Computed values

Within harmonic transition-state theory on r2SCAN+rVV10//rev-vdW-DF2, CCCHCHCC* → CCHCHCC* + C* on Mo(321) (remark: the same calculation in rev-vdW-DF2 missed its lab check on barriers) is found to have a log10 k_fwd (s⁻¹) at 200 °C of 2.3, a log10 k_fwd (s⁻¹) at 300 °C of 4.1, a log10 k_fwd (s⁻¹) at 400 °C of 5.5 and a log10 of the reverse rate constant in s⁻¹ at 300 °C, per site at unit coverages of 0.9. Within harmonic transition-state theory on RPBE//rev-vdW-DF2, the reaction Ru(chd)(CO)3* + O* → Ru(CO)3* + cyclo[CH(O)CH2CH2CHCHCH]* on Ru(0001) precovered with 5.0 O per nm² (1.59 nm² cell, chd: 1,3-cyclohexadiene) (remark: the layer rearranges into a higher form than its reference, and a lower one may exist; only an estimate, as no saddle converged; may be too fast, as any rise to the separated fragments isn't counted) is found to have a log10(kf/s⁻¹) at 200 °C, per site at unit coverages of -19.3, a log10(kf/s⁻¹) at 300 °C, per site at unit coverages of -13.5 and a log10(kf/s⁻¹) at 400 °C, per site at unit coverages of -9.4.